Calculated properties

When Li3YP2 (P-3m1, #164) is calculated with HSE, the theoretical E_g^dir is 1.866 eV.